Simulation summary

## amorphous Ga-Zn-O with Ga:Zn = 2:1, 12 O atoms (those within 4 Å of the defect) at an O vacancy (charge 0; the missing O was bonded to 2 Ga and 2 Zn; nearest metals Zn at 1.6 Å, Zn at 1.6 Å, Ga at 1.9 Å, Ga at 2.5 Å and Ga at 3.5 Å)
DFT-r2SCAN results
remark: not checked against measurements; a learned potential made the glass
average initial-state O 1s core-level binding energy shift relative to the same atoms in the defect-free structure: 0.03 eV